formula; space group; case; method; result
TaNbGa; Fmm2; -; PBEsol+DMFT; "largest paramagnetic-state d-shell local moment at long times 0.158 μ_B; largest instantaneous d-shell magnetic moment 1.733 μ_B; quasiparticle mass enhancement 1/Z 1.065"
SrCu3O4; P4/mmm; point defect Ar_i^{×}, simulation box of 32 atoms; PBEsol+DMFT; "largest paramagnetic-state d-shell local moment at long times 0.840 μ_B; largest instantaneous d-shell magnetic moment 0.932 μ_B"
MnPtNi4; P2/m; -; PBEsol+DMFT; "largest paramagnetic-state d-shell local moment at long times 3.685 μ_B; largest instantaneous d-shell magnetic moment 3.825 μ_B"
Y2IrNiAl; Imm2; -; PBEsol+DMFT; "largest paramagnetic-state d-shell local moment at long times 0.034 μ_B; largest instantaneous d-shell magnetic moment 1.007 μ_B; quasiparticle mass enhancement 1/Z 1.054"
YNi2GeP; I4mm; point defect Si_Ge, site fraction 1/5; PBEsol+DMFT; "largest paramagnetic-state d-shell local moment at long times 0.055 μ_B; largest instantaneous d-shell magnetic moment 0.973 μ_B"
VFeIrPt; Pmmm; point defect Os_Fe, site fraction 1/8; PBEsol+DMFT; "largest paramagnetic-state d-shell local moment at long times 1.398 μ_B; largest instantaneous d-shell magnetic moment 2.227 μ_B"
LiSr2RuO6; Fm-3m; -; PBEsol+DMFT; "largest paramagnetic-state d-shell local moment at long times 0.428 μ_B; largest instantaneous d-shell magnetic moment 1.744 μ_B"
Al2Fe25; I4/mmm; intermediate defect pair; PBEsol+DMFT; "largest paramagnetic-state d-shell local moment at long times 1.763 μ_B; largest instantaneous d-shell magnetic moment 2.382 μ_B"
Sr3RhN3 (0001) surface; P63/m; t_film = 5.3 Å; PBEsol+DMFT; "largest paramagnetic-state d-shell local moment at long times 0.093 μ_B; largest instantaneous d-shell magnetic moment 1.234 μ_B"
NiAl6 (0001) surface; R-3; t_film = 11.2 Å; PBEsol+DMFT; "largest paramagnetic-state d-shell local moment at long times 0.037 μ_B; largest instantaneous d-shell magnetic moment 0.983 μ_B; quasiparticle mass enhancement 1/Z 1.053"
CoTi2Se4; -; slab cut parallel to the (110) plane, around 10 Å in thickness; PBEsol+DMFT; "largest paramagnetic-state d-shell local moment at long times 1.177 μ_B; largest instantaneous d-shell magnetic moment 1.647 μ_B; quasiparticle mass enhancement 1/Z 3.078"
Ni2InZn; I4/mmm; -; PBEsol+DMFT; "largest paramagnetic-state d-shell local moment at long times 0.068 μ_B; largest instantaneous d-shell magnetic moment 0.926 μ_B; quasiparticle mass enhancement 1/Z 1.308"